[rev-vdW-DF2] CCHOH on Ru(0001): shortest C–Ru bond length between adsorbate and surface = 2.01 Å, d(C–C) in the adsorbate = 1.40 Å, intra-adsorbate C–H bond length = 1.09 Å, intra-adsorbate C–O bond length = 1.35 Å, intra-adsorbate O–H bond length = 0.99 Å
[rev-vdW-DF2] atomic I on Si-terminated PtSi(011) (axes b < a < c) (remark: this method missed its lab check): E_ads (negative if bound) = -2.73 eV, reaction energy of formation from gaseous HI and gaseous H₂ = -1.60 eV